Simulation summary

formula & symmetry & method & DOS at EF [per eV per atom] \\
\hline
rhombohedral Ca2BiS (calcium bismuth sulfide) & R-3m, rhombohedral & r2SCAN+rVV10 & 0.34 \\
YAg2Sn & Pmmn & DFT-r2SCAN & 0.39 \\
orthorhombic Ba3Ag4Bi4 intermetallic & Immm, orthorhombic & r2SCAN+rVV10 & 0.16 \\
orthorhombic Ti2GaAl3 intermetallic & Cmmm, orthorhombic & DFT-r2SCAN & 0.40 \\
V6Ni7 & R-3m & DFT-r2SCAN & 0.96 \\
rhombohedral Y4Mg3Al intermetallic & R-3m, rhombohedral & DFT-r2SCAN & 0.85 \\
monoclinic La4AuSe2S & P2/m, monoclinic & r2SCAN+rVV10 & 0.79 \\
hexagonal Y2IrAl3 intermetallic & P6_3/mmc, hexagonal & DFT-r2SCAN & 0.32 \\